Computed values

r²SCAN-L run on PtNi₄Zn (Cmmm), alternating spin-up and spin-down (001) planes finished: calculated electronic band gap = 0.00 eV
DFT (r2SCAN) run on MoOs₃ (Pmmn) finished: calculated electronic band gap = 0.00 eV
rVV10 run on C₁₀H₆S₂ (P1̄), P = 1 GPa finished: calculated electronic band gap = 2.19 eV
B3LYP run on C₁₀H₇Sb₃ (P1̄) (remark: doubtful: the k-mesh, or the interpolation on it, may be too coarse) finished: calculated electronic band gap = 1.64 eV
DFT (PBEsol) run on Sc₂AuGe₃ (P3m1) finished: calculated electronic band gap = 0.00 eV
optB86b-vdW run on C₁₃H₁₀N₄O₅ (C2), P = 2 GPa finished: calculated electronic band gap = 1.67 eV
rev-vdW-DF2 run on La4PdO7 (C2/m) finished: calculated electronic band gap = 0.37 eV
r²SCAN-L run on RuAsSe (P2₁), biaxially strained by +3% in the (001) plane, cell otherwise fixed finished: calculated electronic band gap = 0.80 eV
hybrid DFT (HSE06) run on CsMnFeCl6 (P-31c) (remark: not the ground state) finished: calculated electronic band gap = 2.36 eV
evGW@r²SCAN run on HgI₂ (R3̄m) finished: calculated electronic band gap = 2.31 eV; vs measured: HgI2 (tetragonal, P42/nmc): band gap 2.13 eV (300 K, direct)
DFT (r2SCAN) run on Y₃Ta₂N₅O₂ (I4/mmm) finished: calculated electronic band gap = 0.77 eV
DFT (PBEsol) run on TaC (P6₃mc), using the TaN cell parameters finished: calculated electronic band gap = 0.00 eV